Simulation summary

Compound  Symmetry  System  Method  Result
Au2CuIn  I-4m2  -  r²SCAN  density of states within about 0.4 eV of the Fermi level 0.279 states/eV per atom
LaAg5  P6/mmm  -  GGA-PBEsol  density of states within about 0.4 eV of the Fermi level 0.617 states/eV per atom
Pt6Ni5P  Immm  Pd substituting for Ni (site 3 of 3), 20% Pd  HSE  density of states within about 0.4 eV of the Fermi level 0.281 states/eV per atom; spin polarisation near the Fermi level -9.69 %; net spin moment of the cell 6.026 μB; largest spin moment on one atom 1.405 μB
Sc2Pt4ZnSi3  P-4m2, #115  neutral Si-on-Pt antisite (site 2 of 3), supercell size: 30 atoms  HSE  density of states within about 0.4 eV of the Fermi level 0.387 states/eV per atom
Sc2Pt4AlSi3  P-4m2, #115  Ge replacing Si (8-fold site), 1 in every 12 substituted  optB88-vdW  density of states within about 0.4 eV of the Fermi level 0.538 states/eV per atom
V2Ru3Ir3  Pm, #6  neutral vacancy on the Ir sublattice (site 1 of 3), supercell size: 32 atoms  HSE  density of states within about 0.4 eV of the Fermi level 0.647 states/eV per atom
HfTa2Nb3N6  P-6m2  neutral C interstitial, 48-atom cell  r²SCAN+SOC  density of states within about 0.4 eV of the Fermi level 0.218 states/eV per atom
B2 PdCu  Pm-3m, #221  -  vdW-DF-C09  density of states within about 0.4 eV of the Fermi level 1.058 states/eV per atom